a free-standing (110) film of 6 cation layers cut from rutile (P42/mnm) TiO2, 2×1 cell, bare, doped with 1 Al for Ti and 1 F for O per 38 Å² cell, dopants in the second cation layer | r2SCAN+rVV10 (remark: not checked against measurements) | solution energy (taking up corundum and HF and giving off rutile TiO2 and H2O): -0.681 eV per Al | change on doping in the vacuum-level step (face near the dopants minus far face): -0.09 eV
non-crystalline InGaZnO$_{4}$, reaction Ga-O + CH3OH → Ga-OCH3 + H-O of one molecule with one Ga-O bond, attack on the Ga of an GaO4 unit at one 1.84 Å bond chosen for a low saddle point, leaving O shared by 3 Ga at 114° and 152° to that bond | r2SCAN+rVV10 (remark: a learned potential made the glass) | zero-point correction to the energy of the molecule beside the bond before it reacts (relative to the free gas and the empty glass): 0.11 eV
clean RuO$_{2}$(110) surface, ordered monolayer of the thiol C12H26S (R-SH → RS* + H*, R = dodecyl, H* on a surface anion), Γ = 3.4 molecules nm⁻², 2/cell | optB88-vdW on rev-vdW-DF2 geometries (remark: not checked against measurements; r2SCAN+rVV10's magnetism here may be an artefact; noisy by about 0.05 eV) | work function of the uncoated surface: 5.76 eV
amorphous 2:3:1 indium-gallium-zinc oxide, Ga atom (bonded to 4 O at 1.84 to 1.91 Å), pristine structure from quench run 7 | HSE06 on r2SCAN geometries (remark: such values missed their lab check; a learned potential made the glass; the sign means little, as η is near 1) | quadrupole coupling C_Q of ⁷¹Ga: -18.7 MHz
first transition state in the aqueous cleavage of the Ge-O bond of GeH3-OH by acid hydrolysis with H3O⁺, 3 further explicit waters, etchant at 1 mol/L, associative path; at this point: Ge-O forms and H transfer | ωB97M-V/SMD//B3LYP-D4 | Ge-O Wiberg bond order (bond to the leaving group): 0.55 | intrinsic atomic orbital charge on the central Ge: 0.80 e | intrinsic atomic orbital charge on the leaving O: -0.75 e | Ge-O Wiberg bond order (forming bond): 0.16
amorphous In-Ga-Zn oxide (In:Ga:Zn = 3:2:1), O atom (bonded to 3 In and 1 Ga; 2.95 Å from the defect) at an O vacancy holding two H (charge 0; as two H on metals; the missing O was bonded to 3 In and 1 Ga; nearest metals In at 2.1 Å, Ga at 2.2 Å, In at 2.4 Å, In at 2.4 Å and Ga at 3.7 Å) | HSE06 on r2SCAN geometries (remark: such values missed their lab check; a learned potential made the glass) | quadrupole coupling C_Q of ¹⁷O: 4.95 MHz
an adlayer of Me-amd on Al-terminated NiAl(100), 1.49 nm² cell, Me-amd: N,N'-dimethylacetamidinate | RPBE//rev-vdW-DF2 (remark: not checked against measurements; a forced packing, past saturation) | mean formation energy per adsorbate (4.7 per nm², against CH4(g), NH3(g) and H2(g)): 6.05 eV
GaAs, C$_{\mathrm{As}}$-V$_{\mathrm{As}}$ associate, charge 0, C1 symmetry, atom: the defect's C, with 4 Ga as neighbours | r2SCAN | on-site force constant (stiffest axis, with all other atoms held): 15.6 eV/Å² | on-site force constant (middle axis, with all other atoms held): 13.2 eV/Å² | on-site force constant (softest axis, with all other atoms held): 11.0 eV/Å²
amorphous SiBCN with 8% H and one added Rh atom, total charge 0, sample mean over the set of cells | r2SCAN (remark: not checked against measurements; the glass is a bond-switching model; the guest binds to a flaw of the glass in some cells; charge or spin leaves the guest in some cells; may be too low, as a lower state was found) | barrier to migrate 10 Å from its lowest site: 2.75 eV
surface-fluorinated ($\bar{1}$11)-oriented monoclinic HfO$_{2}$ (fluorine areal density 18.3 nm⁻²), surface Hf atom (bonded to 3 O and 4 F, and to N of the adsorbate; 2.2 Å below the adsorbate-free surface's top heavy atom) beside intact adsorbed N2H4, 0.76 nm⁻² coverage | PBEsol ΔSCF on r2SCAN+rVV10 geometries (remark: its lab check passed, but had no case like this; the surface is metastable, as it has a lower form; a bond of the surface opens; less sure for a transition metal in a compound) | core-level Hf 4f7/2 binding-energy shift (relative to the substrate's own line): 0.83 eV
diamond (C), S$_{\mathrm{C}}$ defect, charge +1, spin 1/2, about C3v symmetry, nucleus: C with 4 C at 1.54 to 1.56 Å, 2.83 Å from the atom with the most spin, mean of 3 alike | r2SCAN on HSE06 geometries (remark: in a test radical the isotropic part was over 25% off the all-electron value) | isotropic ¹³C hyperfine coupling a: 12.8 MHz | axial ¹³C hyperfine coupling b (A∥ = a + 2b): 0.89 MHz
the 180° domain wall on (21-30) in wurtzite CuBr, an IDB* with a kink every 2½ cells, whose step moves those kinks, at -3% biaxial strain across the polar axis | r2SCAN+rVV10 (remark: not checked against measurements; the cell's two walls may interact; the functionals may have ended in unlike forms of the wall; a lower form on the path isn't counted) | wall energy: -32.9 mJ/m²
hexagonal BN, B$_{\mathrm{N}}$ defect, at the measured lattice, charge +1, spin 1/2, about C1 symmetry, nucleus: B with 2 N at 1.41 to 1.44 Å and 1 B at 1.71 Å, 1.71 Å from the atom with the most spin | HSE06 (remark: the state is in doubt; in a test radical the isotropic part was over 25% off the all-electron value) | principal ¹¹B hyperfine value (smallest in size): 64.7 MHz | principal ¹¹B hyperfine value (middle in size): 65.5 MHz | principal ¹¹B hyperfine value (largest in size): 104 MHz | core-polarization part of the isotropic ¹¹B hyperfine coupling: -12.7 MHz
amorphous indium-gallium oxide (2:1 In:Ga), O atom (bonded to 2 In and 1 Ga; 2.96 Å from the defect) at an O vacancy holding one H (charge -1; as H on metal; the missing O was bonded to 2 In and 1 Ga; nearest metals Ga at 1.6 Å, In at 1.9 Å, In at 2.4 Å, In at 3.1 Å and Ga at 3.1 Å) | HSE06 on r2SCAN geometries (remark: such values missed their lab check; a learned potential made the glass; metals trap two of the electrons, and in HSE06 such forms are almost never as stable as charge +1) | quadrupole coupling C_Q of ¹⁷O: 6.16 MHz
hydroxylated α-Al2O3(1-102), with 4.1 terminal OH and 4.1 bridging OH per nm², Cl atom (bonded to Al of the surface; accepting 2 H bonds from O) of reacted SiMe3Cl (split into C3H9Si (on O) and Cl (on Al)), coverage 0.82 per nm² | PBEsol ΔSCF on r2SCAN+rVV10 geometries (remark: not checked against measurements; other products may be lower) | core-level Cl 2p3/2 binding-energy shift (relative to Cl bonded to Si in gaseous SiMe3Cl): -1.68 eV
gaseous MoCp(NO), name: (cyclopentadienyl)(nitrosyl)molybdenum | binary-encounter-Bethe (BEB) theory on G0W0 levels//ωB97X-D3(BJ) (remark: not checked against measurements; a ground state's spin is unsure; spin-contaminated) | peak total electron-impact ionization cross section: 22.2 Å² | electron energy at the peak of the ionization cross section: 72 eV
gas-phase proton-transfer reaction WO(CH$_{3}$O)$_{2}$Cl$_{2}$ + CH$_{3}$OH → WO(CH$_{3}$O)$_{3}$Cl + HCl | ωB97X-D3(BJ) | reaction entropy at 298 K and 1 bar: -3.6 J/(mol K) | zero-point contribution to the reaction enthalpy: -10.7 kJ/mol
zirconium at the coincidence-lattice interface of iridium (111) with the titanium-terminated (111) face of TiN, solute coverage 1 atom per 1.02 nm², 16:13 coincidence cell, 13.9° rotation, TiN strained 0.8% and 0.8% | r2SCAN (remark: not checked against measurements; an idealized interface, with no sites tried inside the TiN; the conductor would break within itself first) | free-surface segregation energy from a substitutional site in bulk Ir (negative if bound) (solute on the TiN fracture surface): 2.94 eV
bixbyite In$_{2}$O$_{3}$(111) with a bridging hydroxyl coverage of 3.4 OH/nm², reaction O-H* + In(EtCp) → O-In* + EtCpH (first ligand exchange), 1.78 nm² supercell | r2SCAN+rVV10 | H-C distance at the transition state (a bond that the reaction forms): 1.27 Å | In-O distance at the transition state (a bond that the reaction forms): 2.14 Å | O-H distance at the transition state (a bond that the reaction breaks): 1.42 Å | In-C distance at the transition state (a bond that the reaction breaks, shortest of 5): 2.88 Å | In-C distance at the transition state (a bond that the reaction breaks, longest of 5): 3.60 Å | lower bound on the transition state's imaginary frequency: 724 cm-1
amorphous indium-gallium oxide (1:1 In:Ga), O atom (bonded to 1 In and 3 Ga; to 1 In and 2 Ga without the defect; 2.61 Å from the defect) at interstitial H (charge -1; as H on metal; nearest metals Ga at 1.7 Å, Ga at 2.0 Å, In at 3.1 Å, In at 3.1 Å and In at 3.3 Å) | LAK on r2SCAN geometries (remark: such values missed their lab check; a learned potential made the glass; usually not the lowest form at this charge) | quadrupole coupling C_Q of ¹⁷O: 3.76 MHz
amorphous In-Ga oxide (In:Ga = 1:5), Ga atom (neighbours O at 1.80, 1.80, 1.82 and 1.90 Å; nearest metal Ga at 2.82 Å; 3.75 Å from the defect) at an O vacancy (charge +2; the missing O was bonded to 4 Ga; nearest metals Ga at 2.2 Å, Ga at 2.3 Å, Ga at 3.1 Å, Ga at 3.1 Å and Ga at 3.1 Å) | r2SCAN ΔSCF (remark: not checked against measurements; a learned potential made the glass; includes a lasting rearrangement of the glass; without the cell's charged background, about 0.2 eV higher per unit of positive charge) | core-level Ga 2p binding-energy shift (relative to its element's mean in the defect-free film): -0.60 eV
Sb on Bi's site in free-standing monolayer BiOCl | dielectric-dependent range-separated hybrid r2SCAN (remark: such values missed their lab check) | transition level above valence band (+2/0): 1.67 eV | transition level below conduction band (+2/0): 3.26 eV | transition level relative to the vacuum level (+2/0): -7.13 eV
HCHO* → HCO* + H* on Ru(0001) at a DMPD precoverage of 1.3 nm⁻², 1.59 nm² cell, dmpd: 2,4-dimethylpentadienyl | harmonic transition-state theory on r2SCAN+rVV10//rev-vdW-DF2 (remark: the same calculation in rev-vdW-DF2 missed its lab check on clean surfaces' barriers; an adsorbed state may be short-lived) | log10 of the backward rate constant in s⁻¹ (300 °C, per site at unit coverages): 7.1
amorphous Ga-Zn oxide (Ga:Zn = 2:1), Zn atom (neighbours O at 1.87, 1.91, 1.94 and 2.14 Å; nearest metal Ga at 2.76 Å), defect-free, quenched sample 4 | HSE06 ΔSCF on r2SCAN geometries (remark: not checked against measurements; a learned potential made the glass) | core-level Zn 2p binding-energy shift (relative to its element's mean in the defect-free film): 0.26 eV
orthorhombic Pca2₁ ZrO$_{2}$, in-plane lattice fixed to the polar phase's (101) plane at +2% biaxial strain, most stable orientation of this phase | LDA (remark: not checked against measurements) | energy relative to the polar Pca21 film: 0.0 meV per formula unit
the reaction RhCl(PF3)2* → RhCl(PF3)* + PF3* on Rh(111) precovered with 12.7 H per nm², 1.57 nm² cell | harmonic transition-state theory on optB88-vdW//rev-vdW-DF2 (remark: the same calculation in rev-vdW-DF2 missed its lab check on clean surfaces' barriers; the barrier may be too high, as the path starts above the reactants' lowest state; may be too fast, as any rise to the separated fragments isn't counted) | log10 of the forward rate constant in s⁻¹ (200 °C): 5.0 | log10 of the forward rate constant in s⁻¹ (300 °C): 6.2 | log10 of the forward rate constant in s⁻¹ (400 °C): 7.1 | log10 of the reaction probability per collision from the gas (300 °C, if the layer doesn't block it): 0.0
clean Ta(110) single-crystal surface, ordered monolayer of the thiol C6H5F9S (R-SH → RS* + ½ H2, R = 1H,1H,2H,2H-perfluorohexyl) | r2SCAN+rVV10 on rev-vdW-DF2 geometries (remark: not checked against measurements; a small difference, which magnifies errors) | reaction energy per added molecule (on going from 2.61 to 3.26 per nm², negative if favourable): -4.1 eV | reaction energy per added molecule (on going from 3.26 to 3.72 per nm², negative if favourable): -2.4 eV
CH$_{3}$CH(CH$_{2}$)CH$_{3}$ transfer from Al(CH$_{3}$CH(CH$_{2}$)CH$_{3}$)3Cl* to the Al/Ru-terminated RuAl(110) surface to give Al(CH$_{3}$CH(CH$_{2}$)CH$_{3}$)2Cl* and CH$_{3}$CH(CH$_{2}$)CH$_{3}$* | harmonic transition-state theory on r2SCAN+rVV10//rev-vdW-DF2 (remark: the same calculation in rev-vdW-DF2 missed its lab check on barriers; a lower path, on which other bonds change too, may exist; the slab's lower magnetic state isn't used) | log10 of the forward rate constant in s⁻¹ (200 °C): 6.2 | log10 of the forward rate constant in s⁻¹ (300 °C): 7.5 | log10 of the forward rate constant in s⁻¹ (400 °C): 8.4 | log10 of the backward rate constant in s⁻¹ (300 °C, per site at unit coverages): -7.1
O vacancy near the interface of orthorhombic Hf$_{0.5}$Zr$_{0.5}$O$_{2}$(100) on amorphous Al$_{2}$O$_{3}$, 0.1 Å into the orthorhombic Hf0.5Zr0.5O2 from interface 2, at a site bonded to 1 Al + 1 Hf + 1 Zr | TASK (remark: one site in one model; the same calculation in HSE06 missed its lab check) | effective correlation energy U (charge +1): -0.87 eV
AlN(10$\bar{1}$0) slab with a single H adsorbed on every top-layer N and a single NH$_{2}$ on every top-layer Al, band of the Al-N stretch of NH2 bonded to Al (mixed with the rock of NH2 bonded to Al; motion of the slab's own bonds; 4 modes per cell) at the reacting site before the step N-H* + Hf(NEtMe)4 → N-Hf(NEtMe)3* + HNEtMe, 0.9 nm² surface cell | PBEsol (remark: not checked against measurements) | infrared intensity (per cell, field normal to the surface): 60 km/mol
cyclo[C(CH$_{3}$)(SiI)CHCHCHCH](ads) → MeCp(ads) + SiI(ads) on HfSi(210) with Si termination (b < c < a setting) | rev-vdW-DF2 | C-Si distance in the transition state (breaking bond): 2.89 Å | magnitude of the transition state's imaginary frequency (rigid slab): 52 cm-1 | net Bader charge on the adsorbate in the transition state: -0.83 e | zero-point correction to the forward barrier: -0.02 eV
clean Al(111) single-crystal surface, ordered monolayer of the carboxylic acid C13H10O2 (R-COOH → RCOO* + ½ H2, R = biphenyl-4-yl), Γ = 4.84 molecules nm⁻², 2/cell | rev-vdW-DF2 (remark: not checked against measurements; a thicker slab binds a little more weakly) | reaction energy per molecule (from the uncoated surface and the gas, negative if favourable): -2.48 eV | reaction energy per area (from the uncoated surface and the gas, negative if favourable): -12.0 eV/nm²